Computed values

Mg$_5$NbO$_6$ (space group C2/m, no. 12) by r2SCAN (remark: without LO-TO splitting) => highest phonon wavenumber at q = 0 (without LO–TO splitting) 598 1/cm
RbGaH (space group R$\bar{3}$m, no. 166) by PBEsol (remark: without LO-TO splitting) => highest phonon wavenumber at q = 0 (without LO–TO splitting) 1256 1/cm
ScInN2 (space group R-3m) by LDA (remark: without LO-TO splitting) => highest phonon wavenumber at q = 0 (without LO–TO splitting) 625 1/cm
Ag$_2$CdGeS$_2$Se$_2$ (space group Fmm2, no. 42), constrained to the Ag$_2$CdSnS$_2$Se$_2$ lattice by r2SCAN (remark: without LO-TO splitting) => highest phonon wavenumber at q = 0 (without LO–TO splitting) 323 1/cm
GeTaSi2C3Sn (space group Cm) by PBEsol (remark: without LO-TO splitting) => highest phonon wavenumber at q = 0 (without LO–TO splitting) 773 1/cm
ScCo$_2$Sn (space group Fm$\bar{3}$m, no. 225), ε$_{biax}$ = +1.5% in the (001) plane by PET-OMat-S (machine-learned potential) (remark: without LO-TO splitting) => highest phonon wavenumber at q = 0 (without LO–TO splitting) 262 1/cm
RuGe$_2$ (space group C2/m, no. 12), uniaxially strained by +1% along [100], zero transverse strain by PBEsol (remark: without LO-TO splitting) => highest phonon wavenumber at q = 0 (without LO–TO splitting) 325 1/cm
VFe$_2$Ni (space group R$\bar{3}$m, no. 166) by r2SCAN (remark: doubtful; without LO-TO splitting) => highest phonon wavenumber at q = 0 (without LO–TO splitting) 316 1/cm
InScAl$_3$Sb$_5$ (space group Imm2, no. 44) by r2SCAN (remark: without LO-TO splitting) => highest phonon wavenumber at q = 0 (without LO–TO splitting) 326 1/cm
CrPb$_4$ (space group Im$\bar{3}$m, no. 229) by MACE-MPA-0 (machine-learned potential) (remark: not the ground state; without LO-TO splitting) => highest phonon wavenumber at q = 0 (without LO–TO splitting) 150 1/cm
TaRuSi (space group Cmcm, no. 63) by PBEsol (remark: without LO-TO splitting) => highest phonon wavenumber at q = 0 (without LO–TO splitting) 464 1/cm
MoAg$_2$ (space group R$\bar{3}$m, no. 166) by EAM (force field) (remark: without LO-TO splitting) => highest phonon wavenumber at q = 0 (without LO–TO splitting) 174 1/cm
K$_2$TlAsCl$_6$ (space group R3, no. 146), (11$\bar{2}$0) biaxial strain, ε$_∥$ = +1.6%, ε$_⊥$ = 0 by PBEsol (remark: without LO-TO splitting) => highest phonon wavenumber at q = 0 (without LO–TO splitting) 249 1/cm
Ag$_2$CuPS$_4$ (space group I$\bar{4}$, no. 82) by PET-OMAD-S (machine-learned potential) (remark: without LO-TO splitting) => highest phonon wavenumber at q = 0 (without LO–TO splitting) 468 1/cm
ZrZnAg (space group I4mm, no. 107) by PET-OMAD-S (machine-learned potential) (remark: without LO-TO splitting) => highest phonon wavenumber at q = 0 (without LO–TO splitting) 190 1/cm
HgIn2Se4 (space group P-42m) by PBEsol (remark: without LO-TO splitting) => highest phonon wavenumber at q = 0 (without LO–TO splitting) 206 1/cm
TaAgAl (space group I4mm) by HSE06 (remark: without LO-TO splitting) => highest phonon wavenumber at q = 0 (without LO–TO splitting) 302 1/cm
TlScCdF$_6$ (space group P312, no. 149), constrained to the CsScCdF$_6$ lattice by PBEsol (remark: without LO-TO splitting) => highest phonon wavenumber at q = 0 (without LO–TO splitting) 459 1/cm
Ba$_2$IrO$_6$ (space group Fm$\bar{3}$m, no. 225) by PBEsol (remark: without LO-TO splitting) => highest phonon wavenumber at q = 0 (without LO–TO splitting) 731 1/cm
Ti$_2$Co$_2$Al (space group Immm, no. 71) by r2SCAN (remark: without LO-TO splitting) => highest phonon wavenumber at q = 0 (without LO–TO splitting) 399 1/cm
In$_3$Al$_2$P$_2$Sb$_3$ (space group R3m, no. 160) by PET-OMAD-S (machine-learned potential) (remark: without LO-TO splitting) => highest phonon wavenumber at q = 0 (without LO–TO splitting) 340 1/cm
Cd$_5$SnS$_4$Te$_2$ (space group P3m1, no. 156) by r2SCAN (remark: without LO-TO splitting) => highest phonon wavenumber at q = 0 (without LO–TO splitting) 281 1/cm
La$_2$AgSi (space group Pmmm, no. 47) by HSE06 (remark: without LO-TO splitting) => highest phonon wavenumber at q = 0 (without LO–TO splitting) 233 1/cm
ordered In$_{0.5}$Al$_{0.5}$Zr$_3$ (space group P4/mmm, no. 123) by PBEsol (remark: without LO-TO splitting) => highest phonon wavenumber at q = 0 (without LO–TO splitting) 259 1/cm
K$_2$SrMgBi$_2$ (space group P$\bar{4}$m2, no. 115) by PBEsol (remark: without LO-TO splitting) => highest phonon wavenumber at q = 0 (without LO–TO splitting) 180 1/cm
NbIn$_3$ (space group I4/mmm, no. 139) by PET-OMat-S (machine-learned potential) (remark: without LO-TO splitting) => highest phonon wavenumber at q = 0 (without LO–TO splitting) 162 1/cm
InAl3P4 (space group Amm2) by PBEsol (remark: without LO-TO splitting) => highest phonon wavenumber at q = 0 (without LO–TO splitting) 431 1/cm
PdIn$_2$ (space group P4/mmm, no. 123) by SevenNet-l3i5 (machine-learned potential) (remark: without LO-TO splitting) => highest phonon wavenumber at q = 0 (without LO–TO splitting) 163 1/cm
Zr$_2$Ni$_2$Sn (space group Cmmm, no. 65) by SevenNet-l3i5 (machine-learned potential) (remark: without LO-TO splitting) => highest phonon wavenumber at q = 0 (without LO–TO splitting) 227 1/cm
Nb4CuIn (space group I422) by PBEsol (remark: without LO-TO splitting) => highest phonon wavenumber at q = 0 (without LO–TO splitting) 285 1/cm
ScAl$_2$Si$_2$ (space group P$\bar{3}$m1, no. 164) by PET-MAD-S 1.6 (machine-learned potential) (remark: without LO-TO splitting) => highest phonon wavenumber at q = 0 (without LO–TO splitting) 378 1/cm
ScRuCo$_2$C (space group P4/mmm, no. 123), ε$_{biax}$ = +1% in the (001) plane by PBEsol (remark: without LO-TO splitting) => highest phonon wavenumber at q = 0 (without LO–TO splitting) 601 1/cm